First-principles data

When MoO2Cl2 adsorbed on a full inhibitor layer of aniline (bound by aniline → C6H6N* + H*; 1.7 per nm²) on pristine amorphous HfO2 (1.19 nm² cell) is calculated with transition-state theory on optB88-vdW//r²SCAN+rVV10 (remark: not checked against measurements; one patch of a glass that a learned potential made; with estimated vibrations), the Arrhenius desorption activation energy of the intact molecule at 400 °C is 1.37 eV, the base-10 logarithm of the rate constant for desorption of the intact molecule in s⁻¹ at 250 °C is 3.8, the base-10 logarithm of the rate constant for desorption of the intact molecule in s⁻¹ at 400 °C is 6.8 and the base-10 logarithm of the rate constant for desorption of the intact molecule in s⁻¹ at 550 °C is 8.6.